{"compound": "Hf7Co3", "space_group": "P63mc", "method": "r²SCAN", "volume [Å³ per atom]": 18.5}
{"compound": "Mn3Cr5O16", "space_group": "Cm", "method": "r2SCAN+U", "volume [Å³ per atom]": 10.3}
{"compound": "MgGaTe3", "space_group": "P21/m", "method": "r2SCAN+rVV10", "volume [Å³ per atom]": 31.6}
{"compound": "CaLaGa4", "space_group": "Immm", "method": "r²SCAN", "volume [Å³ per atom]": 23.5}